{"compound": "0.25 ML O(hcp)/Ru(0001)-(2×2)", "system": "surface Ru atom (bonded to H and 9 Ru; 1.2 Å below the adsorbate-free surface's top heavy atom; one of 3 alike) beside intact adsorbed Al(NMe2)3, coverage = 0.99/nm2", "method": "r2SCAN+rVV10", "bond distance R(Ru–H) [Å]": 1.92, "shortest Ru–Ru bond length [Å]": 2.57, "length of the longest ruthenium–ruthenium bond [Å]": 2.71}
{"compound": "bare RuAl(110)", "system": "surface Ru atom (bonded to H, 6 Al and 4 Ru; level with the adsorbate-free surface's top heavy atom; one of 2 alike) beside intact adsorbed Ti(NMe2)4, coverage 1.00 per nm²", "method": "r2SCAN+rVV10", "bond distance R(Ru–H) [Å]": 2.06, "minimum bond distance r_min(Ru–Al) [Å]": 2.53, "longest Ru–Al bond length [Å]": 2.64, "shortest Ru–Ru bond length [Å]": 2.96, "length of the longest ruthenium–ruthenium bond [Å]": 3.00}